gaseous AlCl2(hfac), name: dichloro(hexafluoroacetylacetonato)aluminium; B2GP-PLYP-D3(BJ)//ωB97X-D3(BJ) (remark: not checked against measurements); IE_v 11.05 eV; adiabatic IE 10.52 eV; vertical electron affinity (VEA) 2.23 eV; adiabatic electron affinity EA_ad 2.83 eV; first VDE of the corresponding monoanion 3.30 eV
gaseous Mn(O2CH), name: (formato)manganese; CCSD(T)//ωB97X-D3(BJ) (remark: not checked against measurements); IE_v 7.57 eV; adiabatic IE 7.31 eV; vertical electron affinity (VEA) 0.83 eV; adiabatic electron affinity EA_ad 0.89 eV; first VDE of the corresponding monoanion 1.30 eV
gaseous SnCl3(acac), name: (acetylacetonato)trichlorotin; r2SCAN-D4//ωB97X-D3(BJ) (remark: not checked against measurements); IE_v 9.27 eV; adiabatic IE 8.89 eV; vertical electron affinity (VEA) 1.04 eV; adiabatic electron affinity EA_ad 2.10 eV; first VDE of the corresponding monoanion 3.23 eV
gaseous ZrCl3(Me-amd), name: trichloro(N,N'-dimethylacetamidinato)zirconium; PBE0-D3(BJ)//ωB97X-D3(BJ) (remark: not checked against measurements); IE_v 8.51 eV; adiabatic IE 8.07 eV; vertical electron affinity (VEA) 0.51 eV; adiabatic electron affinity EA_ad 0.81 eV; first VDE of the corresponding monoanion 1.14 eV
gaseous BF(NH3), name: amminefluoroboron; CCSD(T)//ωB97X-D3(BJ) (remark: not checked against measurements); IE_v 9.82 eV; adiabatic IE 7.25 eV
gaseous Ga(O2CH), name: (formato)gallium; ωB97M-V//ωB97X-D3(BJ) (remark: not checked against measurements); IE_v 9.58 eV; adiabatic IE 9.36 eV; adiabatic electron affinity EA_ad (anion undergoes rearrangement) 0.05 eV; VDE (rearranged anion) 0.63 eV
gaseous ZnCl2(NMe3), name: dichloro(trimethylamine)zinc; B2GP-PLYP-D3(BJ)//ωB97X-D3(BJ) (remark: not checked against measurements); IE_v 10.13 eV; adiabatic ionization energy (cation is a weakly bound complex of fragments) 8.53 eV; adiabatic electron affinity EA_ad 0.40 eV; first VDE of the corresponding monoanion 1.61 eV
gaseous Co(NMe2)2, name: bis(dimethylamido)cobalt; B2GP-PLYP-D3(BJ)//ωB97X-D3(BJ) (remark: not checked against measurements); IE_v 7.15 eV
gaseous In(CH2tBu)Cl2, name: dichloro(neopentyl)indium; r2SCAN-D4//ωB97X-D3(BJ) (remark: not checked against measurements); IE_v 9.49 eV; vertical electron affinity (VEA) 0.27 eV; adiabatic electron affinity EA_ad 1.68 eV; first VDE of the corresponding monoanion 2.56 eV
gaseous MoOF2, name: difluorooxomolybdenum; PBE0-D3(BJ)//ωB97X-D3(BJ) (remark: not checked against measurements); IE_v 10.10 eV; adiabatic IE 9.57 eV; vertical electron affinity (VEA) 1.47 eV; adiabatic electron affinity EA_ad 1.55 eV; first VDE of the corresponding monoanion 1.66 eV
gaseous AsO2H, name: hydridodioxoarsenic; B2GP-PLYP-D3(BJ)//ωB97X-D3(BJ) (remark: not checked against measurements); IE_v 11.92 eV; adiabatic IE 11.45 eV; vertical electron affinity (VEA) 0.58 eV; adiabatic electron affinity EA_ad 1.99 eV; first VDE of the corresponding monoanion 3.41 eV
gaseous RhCp(CO)(SMe2), name: carbonyl(cyclopentadienyl)(dimethyl sulfide)rhodium; r2SCAN-D4//ωB97X-D3(BJ) (remark: not checked against measurements); IE_v 6.56 eV; adiabatic IE 6.38 eV; adiabatic electron affinity EA_ad 0.13 eV; first VDE of the corresponding monoanion 0.85 eV